Within HSE, ordered Hf0.125Zr0.875O2 in P1 is found to have a calculated Eg (with SOC) of 5.51 eV.

Rh7Ba8SbF40 in P-1 was studied in HSE, where its calculated Eg (with SOC) equals 2.00 eV.

Cd7CaO8 in Fmm2 was studied in HSE, where its calculated Eg (with SOC) equals 1.37 eV, its calculated density equals 6.42 g/cm³ and its E_compound − E_competing phases equals 19 meV per atom.

Within r2SCANh, Al7Ga24BiN32 in P1 is found to have a calculated Eg (with SOC) of 2.01 eV, a calculated density of 5.78 g/cm³ and an E_compound − E_competing phases of 64 meV per atom.

Zr7ThO8Se8 in R3 was studied in r2SCANh, where its calculated Eg (with SOC) equals 2.63 eV, its calculated density equals 6.60 g/cm³ and its E_compound − E_competing phases equals 55 meV per atom.

Within HSEsol, BeCd8Mg7Se8S8 in Cm is found to have a calculated Eg (with SOC) of 2.18 eV, a calculated density of 4.17 g/cm³ and an E_compound − E_competing phases of 85 meV per atom.

Rh7AlAg8S16 in C2/m was studied in r2SCANh, where its calculated Eg (with SOC) equals 1.78 eV, its calculated density equals 5.72 g/cm³ and its E_compound − E_competing phases equals -1 meV per atom.

Within r2SCANh, Ta8Cu23LiSe32 in P-42m is found to have a calculated Eg (with SOC) of 2.37 eV, a calculated density of 6.09 g/cm³ and an E_compound − E_competing phases of 2 meV per atom.